Calculated properties

compound	functional	remark	migration barrier of the Cl_Ir–V_Ir complex [eV]
migration of Cl atoms through the bulk iridium lattice	r²SCAN+rVV10	the same calculation in r2SCAN missed its lab check	3.30